{"formula": "O6Ta2Ti", "sg": "P4_2/mnm, #136", "xc": "r2SCAN", "largest atomic moment [μB]": 0.90, "magnetisation [T]": 0.00, "size of the spin polarisation at Fermi level [%]": 0.00, "lead of parallel spins over the best other order [meV per magnetic atom]": -33.4}
{"formula": "Cu6La12O25", "sg": "C2, #5", "xc": "r2SCAN+U", "largest atomic moment [μB]": 0.83, "magnetisation [T]": 0.00, "lead of parallel spins over the best other order [meV per magnetic atom]": -104}
{"formula": "LaPt2Sr7", "sg": "R-3m, #166", "xc": "r2SCAN", "largest atomic moment [μB]": 0.06, "magnetisation [T]": 0.02, "size of the spin polarisation at Fermi level [%]": 6}
{"formula": "V2Mn5Co2Ga3", "sg": "I4mm", "xc": "r2SCAN", "largest atomic moment [μB]": 3.39, "magnetisation [T]": 0.27, "size of the spin polarisation at Fermi level [%]": 6}